compound	symmetry	system	method	remark	result
rhombohedral intermetallic Zr$_{2}$V$_{3}$W	R$\bar{3}$m	neutral vanadium-on-tungsten antisite defect, 24-atom host supercell, chemical potentials taken from the elemental phases	HSE06	doubtful: it includes the strain energy of another functional's geometry	formation energy 0.61 eV
tetragonal LaIr$_{4}$Ge$_{6}$ (lanthanum iridium germanide)	I$\bar{4}$2m	(001)-oriented surface, 13.4 Å thick layer	HSE06	-	work function 4.89 eV